Simulation summary

Calculations on an O atom (bonded to 3 In; 2.97 Å from the defect) at an O vacancy (charge +2; the missing O was bonded to 3 In and 1 Zn; nearest metals In at 2.1 Å, In at 2.4 Å, In at 2.7 Å, Zn at 2.8 Å and Zn at 3.4 Å) in a-InGaZnO (In:Ga:Zn = 2:1:3) with r²SCAN (remark: not checked against measurements; a learned potential made the glass; includes a lasting rearrangement of the glass; without the cell's charged background, about 0.2 eV higher per unit of positive charge; with the core hole its sign may differ) yield an initial-state ΔBE(O 1s) vs. the O mean in the defect-free film of -0.19 eV and an O 1s binding energy shift in the initial-state approximation, relative to the same atom without the defect of 0.45 eV.
Calculations on an O atom (bonded to 1 In, 2 Ga and 1 Zn; 2.89 Å from the defect) at interstitial H (charge -1; as a hydroxyl; nearest metals Ga at 2.5 Å, In at 2.7 Å, Ga at 2.9 Å, In at 2.9 Å and Ga at 3.1 Å) in a-InGaZnO (In:Ga:Zn = 2:3:1) with r²SCAN (remark: not checked against measurements; a learned potential made the glass; metals trap two of the electrons, and in HSE06 such forms are almost never as stable as charge +1; without the cell's charged background, about 0.2 eV higher per unit of positive charge; with the core hole its sign may differ) yield an initial-state ΔBE(O 1s) vs. the O mean in the defect-free film of -0.01 eV and an O 1s binding energy shift in the initial-state approximation, relative to the same atom without the defect of 0.03 eV.
Calculations on an O atom (bonded to 3 Ga; 1.71 Å from the defect) at interstitial H (charge +1; as a hydroxyl; nearest metals Ga at 2.2 Å, Ga at 2.5 Å, In at 2.6 Å, Ga at 2.8 Å and Ga at 3.0 Å) in a-InGaO (In:Ga = 1:5) with r²SCAN (remark: not checked against measurements; a learned potential made the glass; without the cell's charged background, about 0.2 eV higher per unit of positive charge; with the core hole its sign may differ) yield an initial-state ΔBE(O 1s) vs. the O mean in the defect-free film of 1.17 eV and an O 1s binding energy shift in the initial-state approximation, relative to the same atom without the defect of 0.35 eV.
With r²SCAN, we obtain for an O atom (bonded to 2 In and 2 Ga; to 1 In and 2 Ga without the defect; 2.55 Å from the defect) at an O vacancy (charge 0; the missing O was bonded to 2 In and 2 Ga; nearest metals Ga at 1.7 Å, Ga at 1.8 Å, In at 2.0 Å, In at 2.4 Å and In at 3.5 Å) in a-InGaZnO (In:Ga:Zn = 3:2:1) (remark: not checked against measurements; a learned potential made the glass; includes a lasting rearrangement of the glass; with the core hole its sign may differ) an initial-state ΔBE(O 1s) vs. the O mean in the defect-free film of 0.64 eV and an O 1s binding energy shift in the initial-state approximation, relative to the same atom without the defect of 0.50 eV.
Calculations on an O atom (bonded to 4 In; 3.82 Å from the defect) at an O vacancy (charge +2; the missing O was bonded to 3 In; nearest metals In at 2.3 Å, In at 2.3 Å, In at 2.4 Å, Zn at 3.1 Å and In at 3.6 Å) in a-InZnO (In:Zn = 2:1) with r²SCAN (remark: not checked against measurements; a learned potential made the glass; without the cell's charged background, about 0.2 eV higher per unit of positive charge; with the core hole its sign may differ) yield an initial-state ΔBE(O 1s) vs. the O mean in the defect-free film of 0.39 eV and an O 1s binding energy shift in the initial-state approximation, relative to the same atom without the defect of 0.09 eV.
With r²SCAN, we obtain for an O atom (bonded to 2 In and 2 Zn; 3.85 Å from the defect) at interstitial H (charge +1; as a hydroxyl; nearest metals Zn at 2.5 Å, In at 2.6 Å, In at 2.6 Å, In at 2.7 Å and In at 3.1 Å) in a-InZnO (In:Zn = 1:1) (remark: not checked against measurements; a learned potential made the glass; includes a lasting rearrangement of the glass; without the cell's charged background, about 0.2 eV higher per unit of positive charge; with the core hole its sign may differ) an initial-state ΔBE(O 1s) vs. the O mean in the defect-free film of 0.18 eV and an O 1s binding energy shift in the initial-state approximation, relative to the same atom without the defect of 0.11 eV.
Calculations on an O atom (bonded to 3 In and 1 Zn; 3.05 Å from the defect) at interstitial H (charge -1; as a hydroxyl; nearest metals Zn at 2.6 Å, Zn at 2.6 Å, In at 2.6 Å, In at 2.6 Å and Ga at 2.7 Å) in amorphous In-Ga-Zn oxide (In:Ga:Zn = 5:1:3) with r²SCAN (remark: not checked against measurements; a learned potential made the glass; metals trap two of the electrons, and in HSE06 such forms are almost never as stable as charge +1; includes a lasting rearrangement of the glass; without the cell's charged background, about 0.2 eV higher per unit of positive charge; with the core hole its sign may differ) yield an initial-state ΔBE(O 1s) vs. the O mean in the defect-free film of 0.25 eV and an O 1s binding energy shift in the initial-state approximation, relative to the same atom without the defect of -0.20 eV.
Calculations on an O atom (bonded to 1 In and 2 Ga; 2.51 Å from the defect) at an O vacancy holding two H (charge +2; as one H on metal and a hydroxyl; the missing O was bonded to 2 Ga and 1 Zn; nearest metals Ga at 1.8 Å, Ga at 1.9 Å, Zn at 2.6 Å, Ga at 2.9 Å and Ga at 3.7 Å) in a-InGaZnO (In:Ga:Zn = 1:4:1) with r²SCAN (remark: not checked against measurements; a learned potential made the glass; without the cell's charged background, about 0.2 eV higher per unit of positive charge; with the core hole its sign may differ) yield an initial-state ΔBE(O 1s) vs. the O mean in the defect-free film of 0.42 eV and an O 1s binding energy shift in the initial-state approximation, relative to the same atom without the defect of 0.53 eV.
With r²SCAN, we obtain for an O atom (bonded to 3 Ga; to 2 Ga without the defect; 2.75 Å from the defect) at interstitial H (charge -1; as H on metal; nearest metals Ga at 1.5 Å, Ga at 2.6 Å, Ga at 3.4 Å, Ga at 3.4 Å and Ga at 3.5 Å) in amorphous form of Ga2O3 (remark: not checked against measurements; a learned potential made the glass; usually not the lowest form at this charge; without the cell's charged background, about 0.2 eV higher per unit of positive charge; with the core hole its sign may differ) an initial-state ΔBE(O 1s) vs. the O mean in the defect-free film of -0.91 eV and an O 1s binding energy shift in the initial-state approximation, relative to the same atom without the defect of 0.18 eV.
With r²SCAN, we obtain for an O atom (bonded to 2 In, 1 Ga and 1 Zn; 3.75 Å from the defect) at an O vacancy (charge 0; the missing O was bonded to 2 In, 1 Ga and 1 Zn; nearest metals Ga at 2.2 Å, Zn at 2.2 Å, In at 2.3 Å, In at 2.6 Å and In at 3.0 Å) in a-InGaZnO (In:Ga:Zn = 2:1:1) (remark: not checked against measurements; a learned potential made the glass; includes a lasting rearrangement of the glass; with the core hole its sign may differ) an initial-state ΔBE(O 1s) vs. the O mean in the defect-free film of -0.04 eV and an O 1s binding energy shift in the initial-state approximation, relative to the same atom without the defect of -0.04 eV.
Calculations on an O atom (bonded to 4 In; 3.18 Å from the defect) at an O vacancy (charge +2; the missing O was bonded to 1 In and 2 Zn; nearest metals In at 2.2 Å, Zn at 2.3 Å, Zn at 2.5 Å, In at 3.2 Å and In at 3.7 Å) in a-InZnO (In:Zn = 5:1) with r²SCAN (remark: not checked against measurements; a learned potential made the glass; without the cell's charged background, about 0.2 eV higher per unit of positive charge; with the core hole its sign may differ) yield an initial-state ΔBE(O 1s) vs. the O mean in the defect-free film of 0.50 eV and an O 1s binding energy shift in the initial-state approximation, relative to the same atom without the defect of 0.18 eV.
With r²SCAN, we obtain for an O atom (bonded to 3 Ga; 3.14 Å from the defect) at an O vacancy with two H 2.7 and 4.2 Å away (charge +2; as one H on metal and a hydroxyl; the missing O was bonded to 3 Ga; the metals nearest to the vacant site are Ga at 2.0 Å, Ga at 2.1 Å, Ga at 2.4 Å, Ga at 2.8 Å and Ga at 3.4 Å) in amorphous Ga-Zn oxide (Ga:Zn = 5:1) (remark: not checked against measurements; a learned potential made the glass; without the cell's charged background, about 0.2 eV higher per unit of positive charge; with the core hole its sign may differ) an initial-state ΔBE(O 1s) vs. the O mean in the defect-free film of -0.17 eV and an O 1s binding energy shift in the initial-state approximation, relative to the same atom without the defect of 0.35 eV.
Calculations on an O atom (bonded to 2 Ga and 1 Zn; 3.13 Å from the defect) at an O vacancy (charge +2; the missing O was bonded to 2 In and 1 Ga; nearest metals Ga at 2.4 Å, In at 2.4 Å, In at 2.4 Å, Zn at 3.0 Å and In at 3.6 Å) in a-InGaZnO (In:Ga:Zn = 1:2:1) with r²SCAN (remark: not checked against measurements; a learned potential made the glass; without the cell's charged background, about 0.2 eV higher per unit of positive charge; with the core hole its sign may differ) yield an initial-state ΔBE(O 1s) vs. the O mean in the defect-free film of 0.45 eV and an O 1s binding energy shift in the initial-state approximation, relative to the same atom without the defect of 0.75 eV.
Calculations on an O atom (bonded to 2 In and 2 Zn; 3.44 Å from the defect) at an O vacancy (charge 0; the missing O was bonded to 2 Ga and 1 Zn; nearest metals Ga at 1.3 Å, Zn at 1.9 Å, Ga at 2.7 Å, Zn at 2.8 Å and In at 3.4 Å) in a-InGaZnO (In:Ga:Zn = 2:1:2) with r²SCAN (remark: not checked against measurements; a learned potential made the glass; includes a lasting rearrangement of the glass; with the core hole its sign may differ) yield an initial-state ΔBE(O 1s) vs. the O mean in the defect-free film of -0.31 eV and an O 1s binding energy shift in the initial-state approximation, relative to the same atom without the defect of -0.17 eV.
Calculations on an O atom (bonded to 3 In and 1 Zn; 3.08 Å from the defect) at an O vacancy holding two H (charge 0; as two H on metals; the missing O was bonded to 3 In and 1 Zn; nearest metals In at 1.7 Å, Zn at 2.3 Å, In at 2.4 Å, In at 2.7 Å and In at 3.6 Å) in a-InZnO (In:Zn = 1:3) with r²SCAN (remark: not checked against measurements; a learned potential made the glass; with the core hole its sign may differ) yield an initial-state ΔBE(O 1s) vs. the O mean in the defect-free film of 0.03 eV and an O 1s binding energy shift in the initial-state approximation, relative to the same atom without the defect of -0.06 eV.
Calculations on an O atom (bonded to 3 Ga; 3.51 Å from the defect) at an O vacancy holding one H (charge -1; as H on metal; the missing O was bonded to 3 Ga; nearest metals Ga at 1.7 Å, Ga at 1.8 Å, Ga at 2.2 Å, Zn at 2.9 Å and Ga at 3.1 Å) in a-GaZnO (Ga:Zn = 2:1) with r²SCAN (remark: not checked against measurements; a learned potential made the glass; metals trap two of the electrons; without the cell's charged background, about 0.2 eV higher per unit of positive charge; with the core hole its sign may differ) yield an initial-state ΔBE(O 1s) vs. the O mean in the defect-free film of 0.46 eV and an O 1s binding energy shift in the initial-state approximation, relative to the same atom without the defect of -0.36 eV.
With r²SCAN, we obtain for an O atom (bonded to 3 In; 3.09 Å from the defect) at an O vacancy holding two H (charge +2; as one H on metal and a hydroxyl; the missing O was bonded to 1 In and 2 Ga; nearest metals Ga at 1.9 Å, In at 2.2 Å, Ga at 2.5 Å, Ga at 2.8 Å and Ga at 3.6 Å) in a-InGaO (In:Ga = 1:2) (remark: not checked against measurements; a learned potential made the glass; without the cell's charged background, about 0.2 eV higher per unit of positive charge; with the core hole its sign may differ) an initial-state ΔBE(O 1s) vs. the O mean in the defect-free film of -0.36 eV and an O 1s binding energy shift in the initial-state approximation, relative to the same atom without the defect of 0.05 eV.
Calculations on an O atom (bonded to 4 In; 2.74 Å from the defect) at interstitial H (charge +1; as a hydroxyl; nearest metals In at 2.5 Å, In at 2.5 Å, In at 2.6 Å, In at 2.7 Å and In at 3.5 Å) in amorphous In-Zn oxide (In:Zn = 1:2) with r²SCAN (remark: not checked against measurements; a learned potential made the glass; includes a lasting rearrangement of the glass; without the cell's charged background, about 0.2 eV higher per unit of positive charge; with the core hole its sign may differ) yield an initial-state ΔBE(O 1s) vs. the O mean in the defect-free film of -0.21 eV and an O 1s binding energy shift in the initial-state approximation, relative to the same atom without the defect of -0.12 eV.
With r²SCAN, we obtain for an O atom (bonded to 3 In; 3.78 Å from the defect) at interstitial H (charge -1; as H on metal; nearest metals In at 1.8 Å, In at 2.3 Å, In at 2.7 Å, In at 3.0 Å and Ga at 3.2 Å) in a-InGaZnO (In:Ga:Zn = 3:1:1) (remark: not checked against measurements; a learned potential made the glass; usually not the lowest form at this charge; without the cell's charged background, about 0.2 eV higher per unit of positive charge; with the core hole its sign may differ) an initial-state ΔBE(O 1s) vs. the O mean in the defect-free film of -0.23 eV and an O 1s binding energy shift in the initial-state approximation, relative to the same atom without the defect of -0.04 eV.
Calculations on an O atom (bonded to 4 Zn; 3.44 Å from the defect) at interstitial H (charge -1; as a hydroxyl; nearest metals Zn at 2.5 Å, Zn at 2.5 Å, Zn at 2.6 Å, Zn at 2.7 Å and In at 2.9 Å) in a-InZnO (In:Zn = 1:5) with r²SCAN (remark: not checked against measurements; a learned potential made the glass; it may ionize in a larger cell; metals trap two of the electrons, and in HSE06 such forms are almost never as stable as charge +1; includes a lasting rearrangement of the glass; without the cell's charged background, about 0.2 eV higher per unit of positive charge; with the core hole its sign may differ) yield an initial-state ΔBE(O 1s) vs. the O mean in the defect-free film of 0.32 eV and an O 1s binding energy shift in the initial-state approximation, relative to the same atom without the defect of 0.01 eV.
With r²SCAN, we obtain for an O atom (bonded to 2 Ga and 1 Zn; 1.90 Å from the defect) at interstitial H (charge +1; as a hydroxyl; nearest metals Zn at 2.4 Å, Zn at 2.4 Å, Zn at 2.6 Å, Ga at 2.7 Å and Zn at 2.7 Å) in a-GaZnO (Ga:Zn = 1:1) (remark: not checked against measurements; a learned potential made the glass; includes a lasting rearrangement of the glass; without the cell's charged background, about 0.2 eV higher per unit of positive charge; with the core hole its sign may differ) an initial-state ΔBE(O 1s) vs. the O mean in the defect-free film of 0.64 eV and an O 1s binding energy shift in the initial-state approximation, relative to the same atom without the defect of 0.35 eV.
With r²SCAN, we obtain for an O atom (bonded to 1 In and 2 Ga; 2.54 Å from the defect) at an O vacancy (charge +2; the missing O was bonded to 3 In and 1 Ga; nearest metals In at 2.1 Å, Ga at 2.2 Å, In at 2.3 Å, In at 2.6 Å and Ga at 3.4 Å) in amorphous In-Ga oxide (In:Ga = 1:1) (remark: not checked against measurements; a learned potential made the glass; without the cell's charged background, about 0.2 eV higher per unit of positive charge; with the core hole its sign may differ) an initial-state ΔBE(O 1s) vs. the O mean in the defect-free film of 0.27 eV and an O 1s binding energy shift in the initial-state approximation, relative to the same atom without the defect of 0.46 eV.
With r²SCAN, we obtain for an O atom (bonded to 1 Ga and 3 Zn; 3.18 Å from the defect) at an O vacancy holding one H (charge +1; as H on metal; the missing O was bonded to 1 Ga and 3 Zn; nearest metals Ga at 1.8 Å, Zn at 2.0 Å, Zn at 2.3 Å, Zn at 3.1 Å and Ga at 3.4 Å) in a-GaZnO (Ga:Zn = 1:2) (remark: not checked against measurements; a learned potential made the glass; includes a lasting rearrangement of the glass; without the cell's charged background, about 0.2 eV higher per unit of positive charge; with the core hole its sign may differ) an initial-state ΔBE(O 1s) vs. the O mean in the defect-free film of 0.59 eV and an O 1s binding energy shift in the initial-state approximation, relative to the same atom without the defect of 0.19 eV.
Calculations on an O atom (bonded to 1 In, 1 Ga and 1 Zn; 3.79 Å from the defect) at interstitial H (charge -1; as a hydroxyl; nearest metals Ga at 2.4 Å, In at 2.7 Å, In at 2.7 Å, In at 2.9 Å and In at 3.1 Å) in a-InGaZnO (In:Ga:Zn = 4:1:1) with r²SCAN (remark: not checked against measurements; a learned potential made the glass; metals trap two of the electrons, and in HSE06 such forms are almost never as stable as charge +1; includes a lasting rearrangement of the glass; without the cell's charged background, about 0.2 eV higher per unit of positive charge; with the core hole its sign may differ) yield an initial-state ΔBE(O 1s) vs. the O mean in the defect-free film of 0.48 eV and an O 1s binding energy shift in the initial-state approximation, relative to the same atom without the defect of 0.31 eV.
With r²SCAN, we obtain for an O atom (bonded to 2 Ga and 1 Zn; 3.90 Å from the defect) at interstitial H (charge -1; as a hydroxyl; nearest metals Zn at 2.4 Å, Ga at 2.4 Å, Ga at 2.6 Å, Ga at 2.8 Å and Zn at 3.1 Å) in amorphous In-Ga-Zn oxide (In:Ga:Zn = 1:3:6) (remark: not checked against measurements; a learned potential made the glass; metals trap two of the electrons, and in HSE06 such forms are almost never as stable as charge +1; without the cell's charged background, about 0.2 eV higher per unit of positive charge; with the core hole its sign may differ) an initial-state ΔBE(O 1s) vs. the O mean in the defect-free film of 0.63 eV and an O 1s binding energy shift in the initial-state approximation, relative to the same atom without the defect of 0.04 eV.
Calculations on an O atom (bonded to 1 Ga and 2 Zn; 2.95 Å from the defect) at an O vacancy (charge 0; the missing O was bonded to 1 Ga and 3 Zn; nearest metals Ga at 1.6 Å, Zn at 1.7 Å, Zn at 2.6 Å, Zn at 2.8 Å and Ga at 3.2 Å) in a-GaZnO (Ga:Zn = 1:5) with r²SCAN (remark: not checked against measurements; a learned potential made the glass; with the core hole its sign may differ) yield an initial-state ΔBE(O 1s) vs. the O mean in the defect-free film of -0.27 eV and an O 1s binding energy shift in the initial-state approximation, relative to the same atom without the defect of 0.00 eV.